First-principles data

According to DFT (PBE), NW2 [P-31m] (using the Ta2N cell parameters) has a mean distance to the nearest neighbour of 2.131 Å and a mean distance from the W site to its 3 nearest neighbours of 2.161 Å. At the PBE+D3(BJ) level, CdSnS2 [R3m] (+1.5% uniaxial strain along [1-100], other dimensions held) shows a mean distance to the nearest neighbour of 2.550 Å, a shortest distance from Cd to its first shell of neighbours of 2.455 Å and a longest distance from Cd to its first shell of neighbours of 2.456 Å.